Calculated properties

| compound | space group | case | theory | remark | N(E) within ~0.2 eV of EF [states/eV per atom] |
|---|---|---|---|---|---|
| MgNi2Si2 | - | (100) film, about 11 Å thick (on the ordered crystal's own axes), with In for the outermost Mg | r²SCAN | - | 0.413 |
| AgAl | Fd-3m | (001) surface, 6.0 Å film | MS-PBEl | doubtful | 0.337 |